We ran DFT-PBEsol on InGa4P2As3 in Imm2 and found that its CBM effective mass is 0.04 mₑ.
We ran DFT (r2SCAN) on Hf6HgBi2 intermetallic in P-62m and found that its average volume per atom is 22.6 Å3/atom.
We ran DFT (r2SCAN) on NaAgI6 in P-1 (remark: doubtful) and found that its directional harmonic mean hole mass ⟨1/mh*⟩⁻¹ is 0.954 mₑ.
We ran DFT-PBEsol on EuNi intermetallic in Cmcm and found that its magnetic moment per atom is 3.46 μ_B/atom.
When YbLa2O4I in P4/mmm is calculated with PET-OMat-S (machine-learned potential), the average volume per atom is 19.7 Å3/atom.
When the iridium nickel silicide IrNiSi in P4/nmm (P = 6 GPa) is calculated with DFT-PBEsol, the average volume per atom is 11.9 Å3/atom.
When Ga2Al4N3As3 in Cm is calculated with MACE-MPA-0 (machine-learned potential) (remark: doubtful: it relaxed to a cell whose proportions differ from the given one's by over 8%; without LO-TO splitting), the maximum zone-center phonon frequency (no LO-TO splitting) is 682 cm^-1.
When Ti3Sn in Cmcm is calculated with DFT (LDA), the density of states within about 0.2 eV of the Fermi energy is 0.996 states/eV per atom.
We ran DFT-PBEsol on AuHgGa2 intermetallic in Cmcm and found that its heat of formation is -0.08 eV/atom.
When the tungsten oxide W10O29 in P2/m is calculated with DFT (r2SCAN), the shortest O nearest-neighbour distance is 1.745 Å.
When MgNi8 intermetallic in I4/mmm (AFM, alternating (001) planes) is calculated with N12, the computed energy gap is 0.00 eV.
When Hf6NO in R-3 is calculated with TM, the density of states within about 0.2 eV of the Fermi energy is 0.459 states/eV per atom.
When Tm2O2Se in P-3m1 is calculated with DFT-PBEsol, the average volume per atom is 16.4 Å3/atom.
We ran LAK on CdBe4S3Te2 in Imm2 ([001]–[100] shear strain: +2.25%) and found that its computed energy gap is 1.42 eV.
When Sr2Mn4PbSi3 in Amm2 is calculated with BEEF-vdW (remark: doubtful: it includes the strain energy of another functional's geometry), the heat of formation is -0.16 eV/atom.
We ran DFT (r2SCAN) on Cu3AuMg6 intermetallic in Amm2 and found that its density of states within about 0.2 eV of the Fermi energy is 0.266 states/eV per atom.
When C6H8Cl2N2Pd in P2/c is calculated with rVV10, the heat of formation is -0.27 eV/atom.
When ScMn2P2 in I4/mmm is calculated with SevenNet-l3i5 (machine-learned potential) (remark: doubtful: it relaxed to a cell whose proportions differ from the given one's by over 8%), the B0 is 152 GPa.
We ran DFT (LDA) on Zr4Ti4CuAg3 in Cm (+3% biaxial strain in the (010) plane, other dimensions held) and found that its density of states within about 0.4 eV of the Fermi energy is 0.964 states/eV per atom.
We ran LAK on Pb2OSe in P4/nmm and found that its directional harmonic mean hole mass ⟨1/mh*⟩⁻¹ is 0.830 mₑ.
When the molybdenum cobalt silicide MoCo3Si5 in I-4m2 is calculated with DFT (r2SCAN), the computed energy gap is 0.00 eV.
We ran MS0 on Pb3SSe2 in C2/m (Immm order) (remark: doubtful: it includes the strain energy of another functional's geometry) and found that its E − E(C2/c ordering) is 0.163 meV per atom.
We ran hybrid DFT (HSE06) on B11 TiAg in P4/nmm (+1.6% axial strain along [110] at fixed cross-section) and found that its density of states within about 0.2 eV of the Fermi energy is 0.283 states/eV per atom, its total energy per atom referenced to zero strain is 2.069 meV per atom and its axial stress under uniaxial loading (tensile positive) is 2.403 GPa.
When the zinc manganese chromium oxide ZnMn2CrO6 in R3 (+1.5% biaxial strain in (0001), no Poisson relaxation) is calculated with SOGGA11, the maximum local spin moment is 3.183 μB.